Calculated properties

Ba2La2Cu2Se3S3 [Pm], 1 + 1 superlattice
functional: r²SCAN
hole conductivity effective mass (directional harmonic mean): 1.498 m_e

SrNa₂SeS [P3m1], 3/3 superlattice
functional: r²SCAN
hole conductivity effective mass (directional harmonic mean): 0.863 m_e

MgCN₂ [R3̄m]
functional: GGA-PBEsol
hole conductivity effective mass (directional harmonic mean): 1.171 m_e

ZnSiAsP [I2₁2₁2₁], 1/1 superlattice
functional: GGA-PBEsol
hole conductivity effective mass (directional harmonic mean): 0.226 m_e